First-principles data

[PBE] YAP (yttrium monoaluminate): calculated density = 5.21 g cm⁻³, energy relative to competing phases = 19 meV/atom, atomisation energy per atom = 6.70 eV atom⁻¹; vs experiment: density = 5.35 g/cm³ (perovskite, from unit-cell volume)